## 4H-SiC [P63mc], O on C's site next to Sc on Si's site, 4H polytype, charge -1, on the C site with 4 Si at 1.88 to 1.90 Å and the Si site with 4 C at 1.88 to 1.89 Å
r2SCAN meta-GGA results
Bader charge of Si (mean over 3 atoms 3.6 Å from the defect's centre): 2.73 e
Bader charge of C (mean over 2 atoms 3.6 Å from the defect's centre): -2.75 e
Bader charge of Si (one atom 4.2 Å from the defect's centre): 2.75 e

## Si0.5Ge0.5(100)-(2×1):H with one H per dimer atom, surface Si atom (bonded to H, Si and Ge, and to C of the adsorbate; level with the adsorbate-free surface's top heavy atom) beside intact adsorbed CH2, coverage 0.82 per nm²
r2SCAN on r2SCAN+rVV10 geometries results
remark: one random arrangement of the alloy; partly dissociated, with a bond stretched by over 18%; at best metastable, as a reacted form is lower; a bond of the surface opens
Bader charge of Si (ground state): 1.45 e
Bader charge of Si (with the core hole, counting its charge): 0.27 e

## zircon-type ZrSiO4, H–vacancy complex (H_i–Va_O), charge -1
r2SCAN meta-GGA results
remark: the vacancy's electrons may be shared out unevenly
Bader charge of Si (one atom 1.7 Å from the defect's centre): 1.98 e
Bader charge of Zr (one atom 1.8 Å from the defect's centre): 2.47 e
Bader charge of Zr (one atom 2.1 Å from the defect's centre): 2.65 e
Bader charge of O (one atom 2.3 Å from the defect's centre): -1.49 e
Bader charge of O (one atom 2.4 Å from the defect's centre): -1.48 e
Bader charge of O (one atom 2.6 Å from the defect's centre): -1.48 e

## β-Ga2O3 [C2/m], Ca on Ga's site next to Si on Ga's site, charge 0, on the Ga site with 6 O at 1.94 to 2.07 Å and the Ga site with 4 O at 1.84 to 1.87 Å, atom: Si with 4 O at 1.61 to 1.66 Å, part of the defect
r2SCAN meta-GGA results
Bader charge of Si (ground state): 3.21 e

## bare a-InGaZnO4, Si atom (in a molecule with no bond to the surface; bonded to 4 C) of intact adsorbed SiMe4, coverage 0.86 per nm²
r2SCAN on r2SCAN+rVV10 geometries results
remark: one small patch, and a learned potential made the glass
Bader charge of Si (ground state): 2.78 e
Bader charge of Si (with the core hole, counting its charge): 1.80 e
adsorbate's gain of Bader electrons with the core hole (which overstates the charge transfer): 0.12

## hafnon (HfSiO4), H–Ti complex (H_i–Ti_Hf), charge +1, atom: Si with 4 O at 1.60 to 1.71 Å, 2.2 Å from the defect
r2SCAN meta-GGA results
Bader charge of Si (ground state): 3.18 e
change in the Bader charge of Si (from the perfect crystal): -0.01 e

## amorphous Si2N2O terminated with 1.7 NH2, 3.4 OH and 3.4 NH per nm², surface Si atom (bonded to O and 2 N, and to C of the adsorbate; 2.0 Å below the adsorbate-free surface's top heavy atom) beside reacted CF2 (inserted into a surface Si-N bond), coverage 0.85 per nm²
r2SCAN on r2SCAN+rVV10 geometries results
remark: one small patch, and a learned potential made the glass; the surface is metastable, as it has a lower form; other products may be lower
Bader charge of Si (ground state): 3.05 e
Bader charge of Si (with the core hole, counting its charge): 2.90 e

## clean NiSi(010) slab (Miller indices referred to the Pnma cell with b shortest), surface Si atom (bonded to 4 Ni and Si, and to Ru of the adsorbate; 0.2 Å above the adsorbate-free surface's top heavy atom; one of 2 alike) beside intact adsorbed RuCp2, coverage 0.89 per nm²
r2SCAN on r2SCAN+rVV10 geometries results
remark: the thin slab distorts; the surface is metastable, as it has a lower form; partly dissociated, with a bond stretched by over 18%
Bader charge of Si (ground state): 0.40 e
Bader charge of Si (with the core hole, counting its charge): -0.40 e
range of the initial-state Si 2p3/2 shifts over the like atoms (highest less lowest): 0.07 eV